DFT results

We ran HSE06 hybrid DFT on an In_Sr center (10-fold site) in palmierite-type strontium orthovanadate (substituted fraction x = 1/6) (remark: doubtful: it includes the strain energy of another functional's geometry) and found that its substitution energy is 5.97 eV.
When Si substituting for As (site 1 of 2) in SrLaAs2O8 [I-4] (1 in 4) is calculated with PET-MAD-S 1.6 (machine-learned potential), the substitution energy is -2.03 eV.
When a Sc_W center (site 2 of 2) in Nb2W2S7Te [P3m1] (substituted fraction x = 1/6) is calculated with PET-MAD-S 1.6 (machine-learned potential) (remark: doubtful: it includes the strain energy of another functional's geometry), the substitution energy is -1.26 eV.
We ran HSE06 hybrid DFT on a Cd_Cu center in Sc4AgCu [P4/mmm] (substituted fraction x = 1/4) and found that its substitution energy is 0.04 eV.
We ran GGA-PBEsol on a Co_Rh center in CeRhIn5 [P4/mmm] (substituted fraction x = 1/4) and found that its substitution energy is 1.18 eV.
When a C_N center in CoNi2AuN [P2/m] (substituted fraction x = 1/6) is calculated with PET-OMat-S (machine-learned potential), the substitution energy is 0.58 eV.
When an Y_Sr center (site 3 of 3) in delta-strontium metasilicate (substituted fraction x = 1/6) is calculated with GGA-PBEsol, the substitution energy is 1.44 eV.
When As substituting for S (next to 4 Mg) in Mg3Cd3S2Se4 [P3m1] (1 in 8) is calculated with HSE06 hybrid DFT (remark: doubtful: it includes the strain energy of another functional's geometry), the substitution energy is 3.22 eV.
When a Si_As center (next to 1 B) in In3B2P2As3 [Cm] (substituted fraction x = 1/9) is calculated with BLYP (remark: doubtful: it includes the strain energy of another functional's geometry), the substitution energy is 0.81 eV.
We ran PBEsol+D3(BJ) on a Ge_Ga center (10-fold site) in BaZn2Ga6 [P4/mmm] (substituted fraction x = 1/24) (remark: doubtful: it includes the strain energy of another functional's geometry) and found that its substitution energy is 0.27 eV.
When Zn substituting for Pd in Pd2AgSn [P4/mmm] (1 in 16) is calculated with SCAN+rVV10 (remark: doubtful: it includes the strain energy of another functional's geometry), the substitution energy is 0.66 eV.
When a Mg_In center (site 3 of 3) in InAlP2 [Pm] (substituted fraction x = 1/6) is calculated with HSE06 hybrid DFT (remark: doubtful: it includes the strain energy of another functional's geometry), the substitution energy is 0.69 eV.
When a P_Si center (site 2 of 3) in Ge13Si3 [Cm] (substituted fraction x = 1/12) is calculated with r2SCAN meta-GGA (remark: doubtful), the substitution energy is 0.59 eV.
When a Cu_Au center in PdAu [C2/m] (substituted fraction x = 1/18) is calculated with HSE06 hybrid DFT, the substitution energy is -0.12 eV.
We ran HSE06+D3(BJ) on an As_Se center (site 2 of 4) in TiMo3Se8 [P-6m2] (substituted fraction x = 1/24) (remark: doubtful: it includes the strain energy of another functional's geometry) and found that its substitution energy is 1.66 eV.
We ran HSE06 hybrid DFT on a Ge_In center in tetragonal AIS (substituted fraction x = 1/8) (remark: doubtful: it includes the strain energy of another functional's geometry) and found that its substitution energy is 1.99 eV.
When an Ag_Zn center in zinc indium selenide [I41/amd] (substituted fraction x = 1/4) is calculated with r2SCAN meta-GGA, the substitution energy is 1.70 eV.
When a Sc_Ti center (3-fold site) in Hf2Ti3Al2C3 [R-3m] (substituted fraction x = 1/12) is calculated with r2SCAN meta-GGA, the substitution energy is 0.41 eV.
We ran HSE06 hybrid DFT on a Sn_Sb center (site 2 of 2) in RbKSb2S4 [C2] (substituted fraction x = 1/8) and found that its substitution energy is 0.33 eV.
When a Zn_Ag center in CaAu10Ag2 [P-1] (substituted fraction x = 1/4) is calculated with GAM (remark: doubtful: it includes the strain energy of another functional's geometry), the substitution energy is -0.36 eV.
When a N_C center (site 6 of 6) in Ge3Si5C6 [P1] (substituted fraction x = 1/12) is calculated with r2SCAN meta-GGA (remark: doubtful), the substitution energy is -0.03 eV.
When a Pb_Ga center in Rh2Ga2Ge [P-3m1] (substituted fraction x = 1/12) is calculated with HSE06 hybrid DFT, the substitution energy is 1.06 eV.
When Zn substituting for Ga in YCu4Ga [Cmmm] (1 in 6) is calculated with GGA-PBEsol, the substitution energy is 0.49 eV.
When Si substituting for Al (next to 6 Al, 3 Co, 4 Ir and 1 Pt) in Ir2Co2PtAl5 [P-1] (1 in 15) is calculated with HSE06 hybrid DFT, the substitution energy is 0.68 eV.